Calculated properties

We ran a mean-field microkinetic model on rev-vdW-DF2 (worse than guessing on published processes) on thermal ALD of TiSi2 on Si-terminated C54-TiSi2(111) from Ti(CH3)2Cp2, then SiCl4, then H2 (doses: 10 Pa for 2 s then 100 Pa for 10 s then 100 Pa for 10 s, with 5 s purges) (remark: this model missed its lab check; the model has no sink for the precursor's carbon, so any that stays limits growth; saturation is unsure, as dense layers rebuild the surface; no growth of TiSi2, with solid SiC favoured; that may be false, as this functional puts deposition too far uphill) and found that its net Si loading per cycle at T = 300 °C is 0.00 atoms/nm² and its net Ti loading per cycle at T = 300 °C is 0.00 atoms/nm².
We ran a mean-field microkinetic model on rev-vdW-DF2 (worse than guessing on published processes) on Ti5Si3 thermal ALD with alternating TiF4 and SiH3CH3 pulses, TiF4 first, on Ti5Si3(0001) with mixed Si–Ti termination (doses: 10 Pa for 2 s then 100 Pa for 10 s, with 5 s purges) (remark: this model missed its lab check; saturation is unsure, as dense layers rebuild the surface; no growth of Ti5Si3, with solid TiF3 favoured; that may be false, as this functional puts deposition too far uphill) and found that its net Si loading per cycle at T = 100 °C is 0.00 atoms/nm² and its net Ti loading per cycle at T = 100 °C is 0.00 atoms/nm².
We ran a mean-field microkinetic model on r2SCAN+rVV10//rev-vdW-DF2 (worse than guessing on published processes) on thermally activated (plasma-free) ALD of CoSi on CoSi(100) exposing both Co and Si, exposures in the order Co2(CO)8, Si2Cl6, H2 (doses: 10 Pa for 2 s then 100 Pa for 10 s then 100 Pa for 10 s, with 5 s purges) (remark: this model missed its lab check; growth from the precursor alone may be false; the model has no sink for the precursor's carbon, so any that stays limits growth; the slab's lower magnetic state isn't used; no growth of CoSi; that may be false, as this functional puts deposition too far uphill; not yet steady) and found that its net Si loading per cycle at T = 100 °C is 0.024 atoms/nm².
When TaCl5/SiH3CH3 thermal ALD of TaSi2 (TaCl5 dosed first) on Si-terminated TaSi2(10-12) (doses: 10 Pa for 2 s then 100 Pa for 10 s, with 5 s purges) is calculated with a mean-field microkinetic model on rev-vdW-DF2 (worse than guessing on published processes) (remark: this model missed its lab check; some by-products' volatility is assumed; saturation is unsure, as dense layers rebuild the surface; no growth of TaSi2, with solid C favoured; that may be false, as this functional puts deposition too far uphill), the net Si loading per cycle at T = 200 °C is 0.00 atoms/nm² and the net Ta loading per cycle at T = 200 °C is 0.00 atoms/nm².
We ran a mean-field microkinetic model on optB88-vdW//rev-vdW-DF2 (worse than guessing on published processes) on thermal ALD of ZrSi2 on Si-terminated ZrSi2(021) (axes c < a < b) from Zr(CH3)2Cp2, then SiHCl3, then H2 (doses: 10 Pa for 2 s then 100 Pa for 10 s then 100 Pa for 10 s, with 5 s purges) (remark: this model missed its lab check; the model has no sink for the precursor's carbon, so any that stays limits growth; some by-products' volatility is assumed; saturation is unsure, as dense layers rebuild the surface; no growth of ZrSi2, with solid C favoured; that may be false, as this functional puts deposition too far uphill) and found that its net Si loading per cycle at T = 200 °C is -0.052 atoms/nm² and its net Zr loading per cycle at T = 200 °C is 0.00 atoms/nm².